DFT results

According to DD-PBE0 on HSE06 geometries, Ni at a substitutional site in elemental silicon (charge -2, spin 1, about C3v symmetry, nucleus: Si with 1 Ni at 2.26 Å and 3 Si at 2.35 to 2.37 Å, 2.26 Å from the atom with the most spin, mean of 3 alike) has a net spin on the atom (in its Voronoi cell) of 0.157 electrons.
According to r2SCAN on HSE06 geometries, O at an interstitial site in 4H-carborundum (4H polytype, charge +1, spin 1/2, about Cs symmetry, nucleus: C with 4 Si at 1.86 to 1.93 Å, 3.07 Å from the atom with the most spin, mean of 2 alike) has a net spin on the atom (in its Voronoi cell) of 0.016 electrons.